Relaxed structures from a DFT study of these cases:
- the sublimation Mg2(hmds)2(C4H9)2(s) → Mg2(hmds)2(C4H9)2(g) (C4H9 has SMILES [CH2-]CCC); molecular crystal
- the sublimation 1/2 Mg2(hmds)2(C4H9)2(s) → MgC10H27NSi2(g) (C4H9 has SMILES [CH2-]CCC); molecular crystal
- solid Mg2(hmds)2(C4H9)2 (C4H9 has SMILES [CH2-]CCC); molecular crystal
- gaseous Mg2(hmds)2(C4H9)2 (C4H9 has SMILES [CH2-]CCC)
- gaseous MgC10H27NSi2, the monomer of Mg2(hmds)2(C4H9)2 (C4H9 has SMILES [CH2-]CCC)

They can include metastable forms, forms that only their symmetry keeps from distorting, and reference structures, such as a clean host or a free molecule. Many lattices were held, and may come from another functional.

The crystal (MgC10H27NSi2), relaxed in rev-vdW-DF2 with the lattice free:
{"group": "C2/c", "cell": {"a": 16.239, "b": 10.993, "c": 16.88, "beta": 90.57}, "sites": [["C", "8f", 0.0004, 0.153, 0.3582], ["C", "8f", 0.021, 0.2088, 0.5973], ["C", "8f", 0.0359, 0.4014, 0.08], ["C", "8f", 0.116, 0.1262, 0.7488], ["C", "8f", 0.1594, 0.2751, 0.196], ["C", "8f", 0.1638, 0.3569, 0.67], ["C", "8f", 0.1758, 0.469, 0.8787], ["C", "8f", 0.1983, 0.4318, 0.4391], ["C", "8f", 0.2047, 0.0606, 0.973], ["C", "8f", 0.2157, 0.0547, 0.5226], ["H", "8f", 0.0123, 0.1223, 0.895], ["H", "8f", 0.013, 0.0801, 0.1846], ["H", "8f", 0.0242, 0.2762, 0.9244], ["H", "8f", 0.0245, 0.3856, 0.4488], ["H", "8f", 0.0253, 0.1245, 0.0843], ["H", "8f", 0.0431, 0.4995, 0.5885], ["H", "8f", 0.0669, 0.1952, 0.5505], ["H", "8f", 0.0679, 0.1601, 0.3658], ["H", "8f", 0.0703, 0.0585, 0.7675], ["H", "8f", 0.0833, 0.3761, 0.0366], ["H", "8f", 0.1425, 0.0652, 0.9464], ["H", "8f", 0.1489, 0.158, 0.8024], ["H", "8f", 0.151, 0.4445, 0.641], ["H", "8f", 0.1522, 0.4286, 0.4871], ["H", "8f", 0.1612, 0.0791, 0.7111], ["H", "8f", 0.1644, 0.2143, 0.2479], ["H", "8f", 0.1694, 0.0549, 0.5703], ["H", "8f", 0.1744, 0.379, 0.9085], ["H", "8f", 0.1921, 0.231, 0.1467], ["H", "8f", 0.1927, 0.3597, 0.211], ["H", "8f", 0.1952, 0.3409, 0.4105], ["H", "8f", 0.2017, 0.3744, 0.7233], ["H", "8f", 0.2022, 0.1353, 0.4852], ["H", "8f", 0.2028, 0.3046, 0.6288], ["H", "8f", 0.2136, 0.1433, 0.0091], ["H", "8f", 0.2275, 0.4616, 0.8362], ["H", "8f", 0.2494, 0.0638, 0.9243], ["Mg", "8f", 0.0676, 0.4823, 0.8074], ["N", "4e", 0, 0.3432, 0.75], ["N", "4e", 0, 0.378, 0.25], ["Si", "8f", 0.0477, 0.3022, 0.1716], ["Si", "8f", 0.0708, 0.2597, 0.6933]]}

A free molecule (20 C, 54 H, 2 Mg, 2 N and 4 Si atoms), relaxed in rev-vdW-DF2:
82
pbc="F F F"
H -5.133 -4.19 3.917
H -4.68 -3.4 2.391
H -4.92 -2.424 3.858
H 3.645 4.805 -4.783
H 2.703 3.34 -5.149
H 2.184 4.431 -3.844
H -2.672 -4.503 3.449
H -2.943 -3.583 4.938
H 4.256 3.849 -2.527
H 4.812 2.811 -3.849
H -2.541 -1.449 3.696
H -1.148 -2.533 3.727
H 2.817 1.335 -3.535
H 3.887 1.401 -2.133
H -3.069 -2.18 1.33
H -1.731 -3.321 1.38
H 1.222 2.943 -2.405
H 2.319 3.079 -1.038
H 2.637 -0.584 -2.299
H 1.104 -1.501 -2.296
H 2.643 -2.345 -2.411
H 4.46 -1.493 1.326
H 4.444 -0.348 -0.038
H 4.764 -2.072 -0.324
H 2.061 -3.615 1.518
H 2.526 -4.172 -0.108
H 0.845 -3.691 0.228
H -0.596 -0.259 3.487
H -0.59 1.289 2.595
H 0.283 1.136 4.114
H 3.29 -1.707 3.184
H 1.605 -2.151 3.559
H 2.433 -0.901 4.513
H 3.819 1.186 1.905
H 3.021 1.881 3.336
H 2.47 2.321 1.702
H -4.28 0.601 -2.198
H -4.246 -0.742 -1.028
H -4.229 -1.077 -2.772
H -1.774 -2.804 -2.694
H -2.203 -2.729 -0.976
H -0.515 -2.511 -1.498
H -1.74 -0.524 -4.485
H -0.222 0.036 -3.748
H -1.596 1.15 -3.896
H -3.416 2.577 -2.281
H -1.767 3.226 -2.472
H -2.923 4.031 -1.39
H -1.119 3.999 1.01
H 0.024 3.629 -0.292
H 0.052 2.702 1.228
H -3.738 2.787 1.297
H -2.983 1.288 1.883
H -4.152 1.225 0.55
C -4.525 -3.383 3.481
C 3.065 3.986 -4.331
C -3.047 -3.538 3.838
C 3.906 3.184 -3.338
C -2.158 -2.408 3.289
C 3.153 1.997 -2.71
C -2.057 -2.329 1.76
C 1.964 2.368 -1.815
C 2.14 -1.493 -1.922
C 4.163 -1.367 0.275
C 1.9 -3.448 0.441
C 0.031 0.596 3.185
C 2.313 -1.308 3.494
C 2.845 1.489 2.321
C -3.851 -0.391 -1.995
C -1.562 -2.275 -1.749
C -1.321 0.105 -3.682
C -2.577 3.046 -1.746
C -0.612 3.172 0.484
C -3.327 1.815 0.977
N 1.271 -0.525 0.74
N -1.227 0.507 -0.714
Mg -0.811 -0.901 0.811
Mg 0.855 0.883 -0.786
Si 2.333 -1.682 -0.043
Si 1.645 0.039 2.359
Si -1.967 -0.437 -1.998
Si -1.941 2.052 -0.277

A free molecule (20 C, 54 H, 2 Mg, 2 N and 4 Si atoms), relaxed in rev-vdW-DF2:
82
pbc="F F F"
H 3.916 -3.809 3.523
H 4.779 -2.457 2.751
H 5.052 -4.121 2.19
H -2.587 5.459 -2.597
H -3.625 4.082 -3.035
H -4.173 5.255 -1.819
H 2.388 -2.578 1.95
H 2.644 -4.234 1.394
H -2.302 4.524 -0.274
H -1.749 3.368 -1.486
H 4.156 -1.778 0.351
H 4.379 -3.431 -0.217
H -4.504 3.316 -0.148
H -3.934 2.158 -1.344
H 1.987 -3.504 -1.016
H 2.856 -2.186 -1.78
H -3.67 1.237 0.986
H -2.706 2.624 1.45
H -0.318 2.756 1.652
H 1.328 2.345 1.087
H 1.062 2.932 2.729
H -1.014 -0.097 4.68
H -1.758 1.206 3.721
H -0.392 1.56 4.802
H 2.463 0.743 4.092
H 2.84 -0.114 2.58
H 2.003 -0.965 3.895
H 0.096 -3.764 0.572
H -1.09 -2.93 -0.458
H -1.64 -4.081 0.756
H -0.479 -2.193 4.391
H 0.667 -3.092 3.364
H -0.96 -3.739 3.667
H -3.385 -1.265 1.266
H -3.064 -0.875 2.967
H -3.422 -2.553 2.49
H 3.072 1.413 -3.826
H 1.485 0.985 -4.495
H 2.466 -0.249 -3.661
H 3.522 1.865 -0.753
H 3.466 0.116 -1.046
H 2.573 0.841 0.311
H 1.969 3.697 -2.265
H 0.698 3.509 -1.035
H 0.291 3.37 -2.76
H -0.711 1.488 -4.538
H -2.025 1.954 -3.433
H -2.3 0.706 -4.67
H -3.36 -1.169 -2.663
H -3.216 0.056 -1.398
H -2.559 -1.585 -1.146
H -1.172 -2.158 -4.324
H -0.095 -2.547 -2.961
H 0.477 -1.49 -4.267
C 4.284 -3.423 2.559
C -3.29 4.714 -2.195
C 3.155 -3.264 1.542
C -2.654 3.868 -1.093
C 3.615 -2.732 0.183
C -3.588 2.806 -0.513
C 2.454 -2.521 -0.802
C -2.93 1.962 0.588
C 0.638 2.285 1.941
C -0.8 0.813 4.102
C 2.081 0.001 3.371
C -0.896 -3.287 0.568
C -0.391 -2.811 3.485
C -2.899 -1.632 2.184
C 2.165 0.81 -3.648
C 2.858 0.984 -0.747
C 1.058 3.132 -2.006
C -1.559 1.102 -3.954
C -2.681 -0.777 -1.885
C -0.401 -1.744 -3.653
N -0.192 -0.533 1.445
N 0.049 0.322 -1.499
Mg 0.964 -1.118 -0.228
Mg -1.183 0.83 0.14
Si 0.416 0.552 2.686
Si -1.065 -1.98 1.933
Si 1.436 1.288 -1.978
Si -1.07 -0.245 -2.73

A free molecule (10 C, 27 H, 1 Mg, 1 N and 2 Si atoms), relaxed in rev-vdW-DF2:
41
pbc="F F F"
H -3.341 2.678 5.309
H -3.535 2.244 3.599
H -2.242 3.363 4.09
H -2.562 1.188 1.816
H -2.403 -0.452 2.432
H -2.402 0.378 4.87
H -1.148 1.502 5.414
H -0.432 1.856 3.041
H -0.237 0.201 3.61
H 1.021 0.055 -4.324
H -0.167 1.249 -3.755
H -0.67 -0.058 -4.859
H -2.891 -0.993 -2.959
H -2.518 0.333 -1.853
H -2.578 -1.358 -1.264
H -0.768 -2.978 -3.899
H -0.385 -3.401 -2.21
H 0.909 -2.888 -3.314
H 3.087 -2.138 -2.246
H 2.676 -2.777 -0.639
H 4.159 -1.812 -0.866
H 3.375 0.17 1.336
H 1.928 -0.78 1.693
H 1.807 0.974 1.361
H 4.002 1.198 -1.469
H 2.432 2.039 -1.532
H 2.891 0.915 -2.829
Mg -0.673 -0.064 0.431
N 0.452 -0.481 -1.1
C -2.792 2.453 4.383
C -1.815 0.434 2.125
C -1.833 1.278 4.575
C -1 0.948 3.324
C -0.024 0.184 -3.998
C -2.257 -0.712 -2.103
C -0.142 -2.709 -3.033
C 3.103 -1.909 -1.167
C 2.315 0.038 1.061
C 2.939 1.084 -1.741
Si -0.415 -0.916 -2.518
Si 2.136 -0.335 -0.793

A free molecule (10 C, 27 H, 1 Mg, 1 N and 2 Si atoms), relaxed in rev-vdW-DF2:
41
pbc="F F F"
H -3.407 -3.32 3.158
H -2.126 -4.083 2.188
H -3.426 -3.168 1.388
H -1.42 0.66 3.552
H -2.616 1.534 2.599
H -1.279 -1.836 1.487
H -1.271 -1.963 3.248
H -3.459 -0.589 1.593
H -3.471 -0.754 3.348
H 3.226 2.171 1.929
H 2.119 0.837 2.272
H 1.492 2.483 1.942
H 3.544 3.347 -0.876
H 1.798 3.704 -0.931
H 2.555 2.768 -2.237
H 3.631 -0.106 -1.669
H 3.427 -0.84 -0.063
H 4.563 0.516 -0.29
H 1.175 1.226 -3.747
H -0.3 2.105 -3.285
H -0.407 0.663 -4.328
H -2.404 -0.705 -2.455
H -2.423 0.707 -1.388
H -2.084 -0.924 -0.735
H 0.187 -2.138 -3.212
H 0.577 -2.373 -1.489
H 1.758 -1.605 -2.57
Mg -0.557 0.757 1.019
N 0.629 0.712 -0.523
C -2.768 -3.193 2.271
C -1.96 0.646 2.587
C -1.946 -1.909 2.374
C -2.795 -0.639 2.477
C 2.254 1.737 1.644
C 2.558 2.935 -1.148
C 3.581 0.115 -0.59
C 0.117 1.101 -3.463
C -1.9 -0.245 -1.589
C 0.684 -1.681 -2.34
Si 2.197 1.338 -0.213
Si -0.051 0.009 -1.936
